Computed values

orthorhombic lithium disilicate (Ccc2, #37)
functional: DFT (r2SCAN)
Si 3p electron count per atom (filled states): 0.9
Si 3p-band center vs. VBM (occupied states): -4.41 eV
O 2p electron count per atom (filled states): 5.2
O 2p-band center vs. VBM (occupied states): -2.46 eV

Ca4In2N (I41/amd)
functional: DFT (r2SCAN)
spectral reflectance R(λ) at 450 nm: 44 %
spectral reflectance R(λ) at 550 nm: 45 %
spectral reflectance R(λ) at 633 nm: 51 %
spectral reflectance R(λ) at 650 nm: 50 %

LaMgAgAu (F-43m)
functional: DFT (r2SCAN)
real part of the dielectric constant at a wavelength of 633 nm: -9.0
ε_2 at 633 nm: 9.2

monoclinic RbK₂TlF₆ (P2₁/c, #14)
functional: DFT (r2SCAN)
avg. Bader charge (Rb): 0.91 e
avg. Bader charge (K): 0.90 e
avg. Bader charge (Tl): 1.91 e
avg. Bader charge (F): -0.77 e

Mn5OF11 (P1)
functional: r2SCAN+U
Mn 3d electron count per atom (filled states): 4.9
Mn 3d-band center vs. VBM (occupied states): -3.63 eV
O 2p electron count per atom (filled states): 5.0
O 2p-band center vs. VBM (occupied states): -3.76 eV
F 2p electron count per atom (filled states): 5.7
F 2p-band center vs. VBM (occupied states): -4.89 eV

tetragonal Zn₃WN₄ (I4̄2m, #121)
functional: DFT (r2SCAN)
conduction-band effective mass: 0.74 m_0

monoclinic K₂UZr₂Te₆ (C2/m, #12)
functional: r2SCAN+rVV10
absolute local spin moment on U including SOC: 2.43 Bohr magnetons
absolute local spin moment on Zr including SOC: 0.37 Bohr magnetons

monoclinic PbN₂Br₂ (C2/m, #12)
functional: hybrid DFT (HSE06)
calculated E_gap: 3.65 eV